compound  symmetry  functional  average volume per atom [Å³ per atom]
HfTaNiP  P21/m, No. 11  r2SCAN meta-GGA  15
Ca6Mg5Al2Si11O36  P1, No. 1  r2SCAN meta-GGA  11
Ta3Mo  Pmma, No. 51  r2SCAN meta-GGA  17
Tl2TiCl6  Fm-3m  r2SCAN+rVV10  25
Sc5Ni4Pd  P4/mmm, No. 123  r2SCAN meta-GGA  16
RaPb(BO3)2  R-3, No. 148  r2SCAN meta-GGA  14
YSc2S3  Immm  r2SCAN meta-GGA  19
Au5Ga  Cmmm, No. 65  r2SCAN meta-GGA  17
Cu7Ge3  C2/m, No. 12  r2SCAN meta-GGA  13
IrTa(PO4)3  P1, No. 1  r2SCAN meta-GGA  13
C9H14N4O  P-1, No. 2  r2SCAN+rVV10  8
La3Sc2Sn3  P63/mcm  r2SCAN meta-GGA  30
TiCoZnAl  F-43m, No. 216  r2SCAN meta-GGA  13
Ti3Au4Al2  P-3m1, No. 164  r2SCAN meta-GGA  17
AcCrO4  I41/amd  r2SCAN+U  16
V3NiIr2Ga2Al  Amm2, No. 38  r2SCAN meta-GGA  14